Calculated properties

Calculations on an isolated pair of neutral Ca and Sn atoms (lowest electronic state found, relative to the separate atoms) with scalar-relativistic r2SCAN (remark: not checked against measurements) yield a two-body interaction energy at 1.2 Å separation of 75.65 eV, a two-body interaction energy at 1.3 Å separation of 51.67 eV, a two-body interaction energy at 1.4 Å separation of 35.22 eV, a two-body interaction energy at 1.5 Å separation of 24.02 eV, a two-body interaction energy at 1.6 Å separation of 16.41 eV and a two-body interaction energy at 1.8 Å separation of 7.678 eV.

Calculations on the gas-phase dissociative ionization e⁻ + SiMe3(OAc) → SiMe3 + OAc⁺ (rearranged) + 2 e⁻ with B2GP-PLYP-D3(BJ)//ωB97X-D3(BJ) (remark: not checked against measurements) yield a 0 K thermochemical limit for the reaction of 12.86 eV.

Calculations on a vacancy on the O sublattice of rutile SnO2 (neutral, 1e20 defects/cm³) with PBEsol (partly with r2SCAN force constants) + T-matrix and Boltzmann transport (remark: the same calculation in r2SCAN missed its lab check; a lower structure may have been missed; this charge state may not be the stable one) yield a 300 K lattice thermal conductivity k⊥c of 19.0 W/m-K and a lattice contribution to the thermal conductivity in the c direction at 300 K of 28.5 W/m-K.

Calculations on an O atom (bonded to 1 In and 2 Ga at 1.83 to 2.29 Å) in low-density a-InGaZnO4 (ρ = 4.75 g/cm³) (defect-free, quenched sample 8) with r²SCAN (remark: such values missed their lab check; a learned potential made the glass) yield an oxygen-17 quadrupolar coupling C_Q of -4.92 MHz and an asymmetry parameter η of the electric field gradient tensor of 0.52.

Calculations on the point defect Si_Ni in Ni2Al3 (#164) with PBEsol + defect scattering theory (remark: not checked against measurements) yield an orientationally averaged specific residual resistivity (dilute limit) of 11.4 μΩ cm per at.%.

With r2SCAN-D4//PBE0-D3(BJ), we obtain for the gas-phase reaction LaCp3(thf) → LaCp3 + THF (thf: tetrahydrofuran) (remark: not checked against measurements) a bond dissociation energy at 298 K (as an enthalpy) of 72.9 kJ/mol.

Calculations on Ta_Zr defect in a free-standing 1T-ZrSe2 monolayer with r2SCAN+rVV10 + spin-orbit coupling (remark: such values missed their lab check) yield a (0/+) level relative to the valence band maximum of 0.42 eV, a (0/+) level's depth below the conduction band minimum of 0.27 eV, an ε(+1/0) vs. vacuum of -5.41 eV, a (-/0) level relative to the valence band maximum of 0.75 eV, a (-/0) level's depth below the conduction band minimum of -0.06 eV and an ε(0/-1) vs. vacuum of -5.08 eV.

With HSE06, we obtain for missing O atom with 2 F atoms added, near the boundary of amorphous Al2O3 on amorphous InGaZnO4 (0.7 Å into the amorphous InGaZnO4 from interface 2) (remark: one site in one model; shallow levels aren't counted) a most stable defect charge state with the Fermi energy at the amorphous InGaZnO4 valence-band edge of 2 e and a stable charge state at the CBM of amorphous InGaZnO4 of 0.00 e.

Calculations on Mg-doped polar orthorhombic Hf0.5Zr0.5O2 (Pca2₁) with Mg on 6.25% of cation sites and charge-compensating vacancies on 3.12% of O sites (stress-free, one quasi-random Hf15Zr15Mg2O62 cell) with r2SCAN+rVV10 yield a volume/cation of 33.43 Å^3 and a mean polar off-site displacement of the anion sublattice from fluorite of 0.243 Å.

Calculations on the Fe_Ga-V_Ga associate in GaN (charge -2, spin 3, about C1 symmetry, nucleus: N with 3 Ga at 1.92 to 1.93 Å, 3.88 Å from the atom with the most spin) with PBEsol on HSE06 geometries (remark: not a gapped ground state in this method) yield a ¹⁴N isotropic hyperfine coupling constant of 3.83 MHz, an axial part b of the ¹⁴N hyperfine interaction (A∥ = a_iso + 2b) of 4.58 MHz, a ¹⁴N quadrupole coupling constant e²qQ/h of 2.03 MHz and a Voronoi spin population of the atom of 0.606 electrons.

Calculations on the vapor-phase ligand metathesis of SiBr4 with Si2H6 giving SiHBr3 and SiH3SiH2Br with ωB97X-D3(BJ) yield a Si-H bond length in the first product (bond formed by the reaction) of 1.47 Å, a Mayer bond order between the newly bonded Si and H atoms in the first product of 0.94, a first product's Hirshfeld charge on silicon of 0.28 e, a new Si–Br bond length in the second product of 2.23 Å, a Si–Br Mayer bond order in the second product (new bond) of 1.11 and a Hirshfeld partial charge on Si at the reaction center of the second product of 0.22 e.

With r²SCAN, we obtain for an O atom (bonded to 2 Ga and 1 Zn; 2.67 Å from the defect) at an O vacancy holding one H (charge -1; as H on metal; the missing O was bonded to 1 In and 2 Ga; nearest metals Ga at 1.8 Å, Ga at 1.8 Å, In at 2.1 Å, Ga at 3.6 Å and Ga at 3.6 Å) in amorphous In-Ga-Zn oxide (In:Ga:Zn = 2:3:1) (remark: such values missed their lab check; a learned potential made the glass; it may ionize in a larger cell; metals trap two of the electrons, and in HSE06 such forms are almost never as stable as charge +1) an oxygen-17 quadrupolar coupling C_Q of 5.75 MHz and an asymmetry parameter η of the electric field gradient tensor of 0.14.

With r2SCAN+rVV10, we obtain for the etch step (*O)2SiF2 + HF(g) + HF(g) → (*O)SiF3 + *OH + HF(g) (HF breaking the Si-O back bond, with a second HF as the proton's relay; once the site has reacted with 1 HF) on (101)-oriented SiO2 in the alpha-cristobalite phase with 4.9 surface F atoms per nm² (1.63 nm² cell) (remark: not checked against measurements; a better way to the gas may need less) a desorption energy E_des of the volatile product of 0.29 eV.

Calculations on a C atom (bonded to 3 H and Si; one of 3 alike) of intact adsorbed SiMe3(NMe2) on F-terminated amorphous HfO2 (6.7 F nm⁻²) (coverage 0.84 per nm²) with r2SCAN+rVV10 (remark: one small patch, and a learned potential made the glass; the surface is metastable, as it has a lower form) yield a d(C–H) of 1.09 Å, a d(C–Si) of 1.87 Å and a Δz above the uppermost heavy atom of the adsorbate-free surface of 1.8 Å.

With r²SCAN, we obtain for diffusion of interstitial F in TiSi2 (#70) (at the highest saddle for diffusion in three dimensions, F next to 1 Si and 1 Ti) a lower local-mode energy ħω_⊥ of fluorine transverse to the path (frozen host) of 47 meV and a higher F vibrational frequency ħω normal to the jump path in a rigid host lattice of 58 meV.

Calculations on the gas-phase dissociative electron attachment e⁻ + SiMe3(acac) → SiMe2(acac)⁻ (rearranged) + CH3 (acac: acetylacetonato) with r2SCAN-D4//ωB97X-D3(BJ) (remark: not checked against measurements) yield a 0 K thermochemical limit for the reaction of 1.68 eV.

Calculations on the reaction O-H* + MoCl5 → O-MoCl4* + HCl at a full inhibitor layer of benzotriazole (bound by benzotriazole + OH* → C6H4N3* + H2O; 3.6 per nm²), less one molecule per cell, on amorphous Al2O3 film surface with an areal OH density of 7.2/nm² (1.11 nm² cell) with optB88-vdW//r2SCAN+rVV10 (remark: not checked against measurements; one patch of a glass that a learned potential made; the slab has a lower form) yield a reaction energy from the separated reactants to the separated products of -1.21 eV.

With r2SCAN+rVV10, we obtain for the reaction Si-CH3 + H2O → Si-OH + CH4 of one molecule with one Si-CH3 bond in hydrogenated amorphous silicon carbonitride (SiCN:H) with 39% H (modelled as Si36N22C28H54) (at one 1.86 Å bond picked for a low transition state, with the attacked Si bonded to 3 N and 1 C, and the leaving C to 3 H and 1 Si at angles of 109°, 112° and 113° to the bond) (remark: barely checked against measurements; the glass is a bond-switching model; probably about 0.2 eV too low, to judge by coupled cluster on molecules) a transition state energy ETS (referenced to the free gas and pristine glass) of 1.45 eV and a reaction barrier measured from the molecule's most stable state beside the bond of 1.83 eV.

Calculations on the surface reaction Al(CH3CH(CH2)CH3)F2(ads) → AlF2(ads) + CH3CH(CH2)CH3(ads) on the Al termination of Al3Ta(110) with rev-vdW-DF2 (remark: this method missed its lab check; an earlier saddle may be higher) yield a reaction barrier measured from the adsorbed reactant of 0.99 eV and an energy of the activated complex relative to the reactant in the gas phase of -1.27 eV.

With PBE0-D3(BJ)/SMD//B3LYP-D4 with 12 explicit outer waters, we obtain for the ligand substitution reaction [Ru(H2O)6]³⁺ + CH4N2S → [Ru(CH4N2S)(H2O)5]³⁺ + H2O in water (ligand, in any protonation state: thiourea) (remark: the same calculation in ωB97M-V/SMD missed its lab check; the method's mean absolute error on like measurements is 2.2 log units; a structure keeps a stray imaginary mode) a log K for binding at 25 °C of 6.9.

With HISS + transition-state theory with a kT/h prefactor, we obtain for an O vacancy near the interface of amorphous HfO2 on amorphous InGaZnO4 (0.7 Å into the amorphous HfO2 from interface 2, total charge 0, reaction: the O vacancy + H2 → 2 H on its cations) (remark: one path at one site in one model; not checked against measurements) a log10(k_reverse [s⁻¹]) at 125 °C, incl. ZPE of -5.8 and a log10(k_reverse [s⁻¹]) at 400 °C, incl. ZPE of 2.1.

With PBEsol on rescaled r2SCAN geometries, we obtain for F trapped at a vacancy of Si in NiSi (Pnma) (F next to 3 Ni, including the vacancy's formation, F taken from F2 gas, removed Si referred to the pure element) (remark: not checked against measurements) a solution energy E_sol excluding zero-point energy of 0.52 eV and a solution energy including r2SCAN zero-point energy of 0.54 eV.

Calculations on Sn-substituted Ruddlesden-Popper Sr2TiO4 (2 Sn on Ti sites per 4 f.u.) (lowest arrangement found, stress-free, space group Cmmm, the ideal Ruddlesden-Popper cell's axes a ≤ b) with r2SCAN+rVV10 (remark: this method missed its lab check; its symmetry isn't settled) yield a soft-mode wavenumber along a of 111 cm^-1, a frequency of the b-polarised soft phonon of 111 cm^-1, a soft-mode frequency along the c axis of 198 cm^-1, a ratio of the soft-mode dielectric strength to the ionic permittivity along a of 0.12, a soft-mode dielectric strength normalised to the sum over all polar phonons (E ∥ b) of 0.12 and a Δε_soft/ε_ion along c of 0.27.

Calculations on the point defect P_Se in 3R-InSe (on the 3a site with 3 In neighbours at a mean 2.65 Å) with HSE06 yield a closest phosphorus–indium distance, charge state 0 of 2.51 Å and a Δr(P) from the lattice site, q = 0 of 0.05 Å.

Calculations on wz-AlN:Ca,Ti with 16.7% Ca and 16.7% Ti as percentages of all cation sites ((0001) film at +3% biaxial strain, one quasi-random Al32Ca8Ti8N48 cell, single domain) with r²SCAN (remark: not checked against measurements) yield an e33 of 2.10 C/m², an e31 of -0.32 C/m², an e15 of -0.08 C/m² and an effective piezoelectric stress coefficient e31,f of a clamped film of -1.48 C/m².

With binary-encounter-Bethe (BEB) theory on Hartree-Fock orbitals with an ωB97M-V threshold, we obtain for gaseous GeCl3 (name: trichlorogermyl radical) (remark: not checked against measurements) an ionization rate constant Kiz for Maxwellian electrons at Te = 2 eV of 2e-16 m³/s, an ionization rate constant Kiz for Maxwellian electrons at Te = 3 eV of 1.9e-15 m³/s, an ionization rate constant Kiz for Maxwellian electrons at Te = 5 eV of 1.5e-14 m³/s and an ionization rate constant Kiz for Maxwellian electrons at Te = 10 eV of 8.1e-14 m³/s.

Calculations on the aqueous [Cu(CH4N2O)(H2O)5]²⁺ ion (octahedral, doublet, ligand bound by 1 carbonyl O; ligand, in any protonation state: urea) with B3LYP-D4/C-PCM with no outer waters yield a harmonic frequency of the highest-energy normal mode of 3840 cm^-1.

With PBE0-D3(BJ), we obtain for the gas-phase reaction CoEt(CO)4 → Co(CO)4 + Et a bond dissociation energy at 298 K (as an enthalpy) of 142.6 kJ/mol and a ΔS(298 K, 1 bar) for the reaction of 200 J/(mol K).

With harmonic transition-state theory on RPBE//rev-vdW-DF2, we obtain for SiI3N(CH3)2* dissociation to N(CH3)2* and SiI3* on the Si termination of ZrSi2(021) (c < a < b setting) (remark: the path may rise further; only an estimate, as no saddle converged; the reactant is unbound in this method, so this means little) a log10 of the rate constant of the forward reaction in s⁻¹ at 200 °C of 13.0, a log10 of the rate constant of the forward reaction in s⁻¹ at 300 °C of 13.1 and a log10 of the rate constant of the forward reaction in s⁻¹ at 400 °C of 13.1.

Calculations on an adlayer of Me-amd on Ni-terminated δ-Ni2Si(100) (axes b < a < c) (1.05 nm² cell, Me-amd: N,N'-dimethylacetamidinate) with rev-vdW-DF2 (remark: not checked against measurements) yield a ΔEf per adsorbate at θ = 1.0 nm⁻² (ref. CH4(g), NH3(g), H2(g)) of 2.91 eV, a ΔEf per adsorbate at θ = 1.9 nm⁻² (ref. CH4(g), NH3(g), H2(g)) of 2.89 eV, a ΔEf per adsorbate at θ = 2.9 nm⁻² (ref. CH4(g), NH3(g), H2(g)) of 2.88 eV and a ΔEf per adsorbate at θ = 3.8 nm⁻² (ref. CH4(g), NH3(g), H2(g)) of 3.08 eV.

Calculations on diffusion of interstitial Br in Ru (#194) (at the highest saddle for diffusion in three dimensions, Br next to 5 Ru, host Ru displaced off the lattice sites) with r²SCAN yield a lower local-mode energy ħω_⊥ of bromine transverse to the path (frozen host) of 32 meV and a higher Br vibrational frequency ħω normal to the jump path in a rigid host lattice of 45 meV.

With RPBE//r2SCAN+rVV10, we obtain for the reaction AlCl2* + F* + SiCl4(g) → AlCl3* + SiFCl3(g) at the added Al atom (originally bonded to 5 F) on α-AlF3(01-12) with one added AlF3 unit (1.92 nm² cell) (remark: not checked against measurements; a state may be metastable) a reaction energy of ligand uptake of 0.08 eV.